Computed values

crystal & symmetry & method & mean distance from Sb to its nearest neighbour [Å] \\
\hline
Y$_{4}$Mg$_{2}$GeSb$_{3}$ & Amm2 & DFT (PBEsol) & 2.935 \\